r2SCAN+rVV10 gives missing O atom near the interface of amorphous La2O3 with amorphous HfO2 (0.5 Å into the amorphous La2O3 from interface 1, total charge 0, reaction: the O vacancy + H2 → 2 H on its cations) (remark: one path at one site in one model; the H2 is bound to the site; a doubtful saddle; no saddle lies above both ends; not checked against measurements) an energy of the transition state relative to the neutral site alone and H2 in the gas of 0.15 eV.

RPBE predicts that a regular In-O bond near the interface of Al2O3 on cation-terminated In0.5Ga0.5As(001) (0.5 Å into the amorphous Al2O3 from interface 1, the upper cation-terminated (001) face of In0.5Ga0.5As against Al2O3, total charge 0, reaction: among the atoms of In-O + H2, a step that breaks As-In, As-In, Ga-O, In-O and H-H and forms In-O, In-O, Ga-H and O-H) (remark: one path at one site in one model; a more direct path may be much lower; not checked against measurements) has an energy of the transition state relative to the neutral site alone and H2 in the gas of 1.35 eV.

HSE06 gives a regular Si-O bond near the interface of HfO2/nitrided SiO2 on Si(001) (1.4 Å into the amorphous SiO2 from interface 2, the first interface of SiO2 with HfO2, total charge 0, reaction: Si-O + H2 → Si-H + H-O) (remark: one path at one site in one model; an end point may not be fully relaxed; not checked against measurements) an energy of the transition state relative to the neutral site alone and H2 in the gas of 2.27 eV and an energy of the final state relative to the neutral site alone and H2 in the gas of 1.69 eV.

HSE06 predicts that a near-interface V_O for SiO2 on polar 4H-SiC faces, model 3 (1.9 Å into the amorphous SiO2 from interface 1, the Si face, (0001), of 4H-SiC against SiO2, total charge 0, reaction: Si-Si + H2 → Si-H + H-Si) (remark: one path at one site in one model; not checked against measurements) has an energy of the transition state relative to the neutral site alone and H2 in the gas of 1.91 eV and an energy of the final state relative to the neutral site alone and H2 in the gas of -0.73 eV.

RPBE gives an O vacancy near the interface of SiO2 on Si0.5Ge0.5(001) at the in-plane lattice constant of Si (5.7 Å into the amorphous SiO2 from interface 1, total charge 0, reaction: Si-Si + H2 → Si-H + H-Si) (remark: one path at one site in one model; not checked against measurements) an energy of the transition state relative to the neutral site alone and H2 in the gas of 2.74 eV and an energy of the final state relative to the neutral site alone and H2 in the gas of -0.11 eV.